WC run on ordered Hf0.25Zr0.75O2 (No. 38) finished: theoretical band gap = 4.0 eV
DFT-LDA run on LiNbS2 (No. 164) finished: theoretical band gap = 0.0 eV